At the PET-MAD-S 1.6 (machine-learned potential) level, rhombohedral Pd6Ba2SiAs (space group R-3m) (remark: without LO-TO splitting) shows a highest Γ-point phonon frequency of 407 1/cm.

According to HSE06 hybrid DFT, the (10-10) surface of rhombohedral Ga3ZnCo4 (space group R-3m) (slab thickness = 5.8 Å) (remark: doubtful: it includes the strain energy of another functional's geometry) has a γ_surf of 1.04 J/m².

At the r²SCAN+rVV10 level, a neutral Ru interstitial in Fr2RuF6 (space group P-3m1) (27-atom cell, from the pure elements) (remark: doubtful: it includes the strain energy of another functional's geometry) shows an E_f of 4.34 eV.

At the r2SCAN meta-GGA level, Lu2SnTe (space group I-42d) shows a harmonic mean of the directional hole effective masses of 0.541 mₑ.

According to rVV10, a sheet of Sb2SSeI2 (space group Pm) (2 layers) (remark: doubtful) has a conduction band minimum below the vacuum level of 4.63 eV.

At the DFT-LDA level, the (010) surface of monoclinic CaRb2Br4 (space group C2/m) (slab thickness = 10.8 Å) shows an E_vac − E_VBM of 6.20 eV.

At the HSE06 hybrid DFT level, Ru substituting for Ir in Ca4Ir (space group I41/amd) (1 in 6) shows a ΔE_sub of 1.64 eV.

At the rev-vdW-DF2 level, a 2D form of monoclinic MoWSSe3 (space group Pm) (2 ML) shows a harmonic mean of the directional hole effective masses of 1.381 mₑ.

At the AM05 level, Se substituting for Al in delafossite CuAlO2 (space group R-3m) (1 in 7) (remark: doubtful: it includes the strain energy of another functional's geometry) shows a ΔE_sub of 9.48 eV.

At the r2SCAN meta-GGA level, a neutral Zn-on-La antisite defect (3-fold site) in triclinic ZnAgIrLa2 (space group P-1) (30-atom supercell) shows a mean outward relaxation of the nearest neighbours around the defect of -0.085 angstrom and a largest displacement of a host atom of 0.425 angstrom.

According to r2SCAN meta-GGA, Pt at the Ta position in tetragonal VTa2O6 (space group P42/mnm) (substitution level 1/8) (remark: not the ground state; doubtful: the moment doesn't fit the electron count, so bands are partly filled on this k-mesh) has a total magnetization of the cell of 10.33 μ_B and a largest local magnetic moment (spin contribution) of 2.037 μ_B.

According to optB86b-vdW, a neutral Te vacancy (site 5 of 8) in Sn2BiSb3Te8 (space group Cm) (42-atom cell) has a calculated E_gap (HOMO-LUMO) of 0.092 eV.